Calculated properties

PBEsol run on In2Al3N3P2 (space group R3m) finished: density of electronic states g(E) within roughly 0.2 eV on either side of the Fermi level = 0.094 states/eV per atom
r2SCAN run on Sc3CoAg2 (space group Cmmm), +2.4% biaxial strain in the (001) plane, other dimensions held finished: density of electronic states g(E) within roughly 0.4 eV on either side of the Fermi level = 0.750 states/eV per atom, mean in-plane stress σ_∥ (positive = tensile) = 4.695 GPa
PET-OMAD-S+D3(BJ) (machine-learned potential) run on Mg3Cd3Se4Te2 (space group P3m1) finished: average volume per atom = 28 Å³ per atom
HSE06 run on Zr2PdAu3Al2 (space group P3m1) finished: formation enthalpy = -0.7 eV per atom
PET-OMat-S (machine-learned potential) run on MnPd7 (space group R-3m) finished: average volume per atom = 15 Å³ per atom
SG4 run on Hf2TiNi4Ge4 (space group Immm) finished: calculated bandgap = 0.0 eV
r²SCAN+rVV10 run on Ge3SiC4 (space group P-6m2), +1% uniaxial strain along [11-20] finished: a-axis length = 3.184 Å, c lattice constant = 13.76 Å, ρ_calc = 4.017 g/cm^3, nearest-neighbor distance averaged over all atoms = 1.840 Å, shortest bond length from Si to its first coordination sphere = 1.837 Å, maximum first-shell bond length around silicon = 1.848 Å
PBEsol run on FeRuPt4Ni4 (space group P4mm), under biaxial strain of +0.75% in the (110) plane finished: average volume per atom = 13 Å³ per atom
HSE06+D3(BJ) run on C14H14N4O4 (space group P-1), external pressure of 4 GPa (remark: doubtful) finished: direction-averaged hole mass m_h (harmonic mean) = 6.575 m0
PBEsol run on Cr3Nb7 (space group C2/m) finished: average volume per atom = 16 Å³ per atom
vdW-DF2 run on YMn2Co2 (space group I4/mmm), +1% biaxial strain in the (110) plane (remark: doubtful) finished: density of electronic states g(E) within roughly 0.4 eV on either side of the Fermi level = 0.979 states/eV per atom, largest local magnetic moment (spin contribution) = 2.897 μ_B
r2SCAN run on CSe2 (space group P42/mnm) (remark: doubtful: it includes the strain energy of another functional's geometry) finished: formation enthalpy = 0.6 eV per atom